Computed values

With rev-vdW-DF2, we obtain for surface-bound CH2CCHC on aluminum-terminated θ-CuAl2(001) (remark: the surface itself rearranges) a shortest bond from adsorbate C to surface Al of 1.98 Å, a shortest bond from adsorbate C to surface Cu of 2.04 Å, a longest C-C bond length within the adsorbate of 1.49 Å and a C-H bond length within the adsorbate of 1.10 Å.
With rev-vdW-DF2, we obtain for CH2CNCH on the Al-terminated (100) surface of RuAl a shortest bond from adsorbate C to surface Al of 2.03 Å, a C-H bond length within the adsorbate of 1.10 Å, a C-N bond length within the adsorbate of 1.28 Å and a C-C bond length within the adsorbate of 1.46 Å.